First-principles data

| Compound | Symmetry | Case | Theory | Remark | Defect formation enthalpy ΔH$_f$ [eV] |
|---|---|---|---|---|---|
| W$_6$MoN$_7$ | Cm | neutral W vacancy (site 3 of 6), 42-atom cell, from the pure elements | GGA-PBE | - | -3.0 |
| Sc2GaAlO6 | R3 | neutral Al vacancy, 40-atom cell, from the pure elements | GGA-PBEsol | - | 12.5 |
| Mg$_2$SnSiN$_4$ | I-4 | neutral N vacancy, 32-atom cell, from the pure elements | DFT-LDA | doubtful: it includes the strain energy of another functional's geometry | 4.0 |
| ZnSiO$_3$ | Cm | neutral Zn vacancy (4-fold site), 40-atom cell, from the pure elements | r2SCAN meta-GGA | doubtful: it relaxed to a cell whose proportions differ from the given one's by over 8% | 3.0 |
| GeSiO4 | Cmmm | neutral Ge vacancy, 24-atom cell, from the pure elements | GGA-PBE | - | 10.3 |
| skutterudite CoP$_3$ | - | neutral P on the Co site, 32-atom cell, Co-rich | GGA-PBEsol | - | 4.4 |
| GeSi3O8 | Cmmm | neutral Ge-on-Si antisite (site 1 of 2), 24-atom cell, from the pure elements | DFT-LDA | doubtful: it includes the strain energy of another functional's geometry | 3.8 |
| GeIn$_2$Te$_4$ | - | neutral Ge vacancy in a sheet, 28-atom cell, from the pure elements | GGA-PBEsol | - | 1.0 |